Simulation summary

With MS0, we obtain for the Mn-Co-Al compound Mn3CoAl4 (P4/mmm) a mean density of states in a window of roughly ±0.2 eV centred on E_F of 0.405 states/eV per atom, a spin polarization around the Fermi energy of -31.62 % and a maximum atom-resolved spin moment of 2.658 Bohr magnetons. Calculations on Sr2Ti2Sb2OF2 (I4/mmm) with optB88-vdW yield a mean density of states in a window of roughly ±0.2 eV centred on E_F of 0.430 states/eV per atom.